DFT results

When Ni2Si (Pnma) is measured, the work function is 4.94 eV. At the HSE03 level, dinickel silicide (10-10) (space group P-62m) (22.1 Å thick layer) shows an E_vac − E_F of 4.95 eV.
According to PBEsol, a neutral C_i center in CuRh2Zr (space group P4/mmm) (32 atoms per supercell, pure elements as reference) (remark: doubtful) has a formation energy of -0.66 eV.